Simulation summary

[HSE06 hybrid DFT] AlIn2PAs2 (P3m1), antimony on the arsenic site (site 3 of 4), 1 in 16: calculated maximum gap around the Fermi energy = 0.961 eV, calculated HOMO-LUMO energy gap ΔEHL = 0.961 eV
[MS2] PbS2 (Pa-3), aluminum on the lead site, 1 in 16 (remark: doubtful: it includes the strain energy of another functional's geometry): substitution energy = -0.34 eV
[HISS] BiAu4Ba (F-43m): incompressibility = 85 GPa
[r2SCAN meta-GGA] AuPt5Ca8 (I-4), neutral calcium vacancy (site 1 of 2), 28-atom cell (remark: doubtful: the result may have an error that comes from the set-up or the analysis): average outward movement of the atoms coordinating the defect site = 0.021 Å
[rMS-RPBEl] (100) AgZrMg surface (P4/nmm), 11.5 Å film: N(E) within ~0.2 eV of EF = 0.621 states/eV per atom
[rev-vdW-DF2] OsO2Br2 (Fmmm) (remark: doubtful: it relaxed to a cell whose proportions differ from the given one's by over 8%): calculated Eg = 0.00 eV
[HSE12+SOC] (110) FeHfScMg surface (P4mm), 6.5 Å film: E_vac − EF = 3.83 eV
[GAM] Ga2Cu3Y2 (C2/m): enthalpy of formation = -0.32 eV/atom
[r2SCAN meta-GGA] InZn4Ag (F-43m), neutral indium-on-zinc antisite defect, 24-atom cell (remark: doubtful): N(E) within ~0.4 eV of EF = 0.321 states/eV per atom
[r2SCAN meta-GGA] IrMg3Ca2 (P63/mmc), lanthanum on the calcium site, 1 in 12: N(E) within ~0.4 eV of EF = 0.573 states/eV per atom
[DFT (PBEsol)] PtCu4 (I4/m), (001) surface, 5.5 Å film: γ_surf = 1.91 J m⁻²
[r2SCAN meta-GGA] Cr2ScYO8 (I-4m2): N(E) within ~0.4 eV of EF = 0.335 states/eV per atom, spin polarization near EF = 99.73 %, highest spin moment of any atom = 0.935 Bohr magnetons